{"formula": "hydroxylated (101) face of α-cristobalite SiO2 with 4.9 OH nm⁻² present as single silanols", "case": "band of the Zr-O stretch of OH bonded to Zr (the higher in wavenumber of 2 such; one mode per cell) at the reacting site before the step Zr-O-H* + Hf(NMe2)4 → Zr-O-Hf(NMe2)3* + HNMe2 (earlier: ZrCl4 binds at O-H and loses Cl as HCl, then H2O replaces the grafted group's Cl with OH, releasing HCl (three times)), cell area 1.6 nm²", "xc": "r2SCAN+rVV10", "remark": "such values missed their lab check in r2SCAN+rVV10; less sure, as it couples to atoms that were held", "ω_harm [cm^-1]": 702, "vibrational wavenumber in the harmonic approximation with hydrogen exchanged for deuterium [cm^-1]": 681}
{"formula": "Mo(110)-(2×1)-O with O in threefold hollows at half-monolayer coverage", "case": "gain peak (mostly the rock of CH3 bonded to N) in the infrared difference spectrum (after less before, reacting groups only, field normal to the surface, 20 cm-1 line width) of the step SiMe3(NMe2) → SiMe3* + NMe2*, cell area 1.1 nm²", "xc": "r2SCAN+rVV10", "remark": "such values missed their lab check in r2SCAN+rVV10; the product may have lower forms", "ω_harm [cm^-1]": 1209}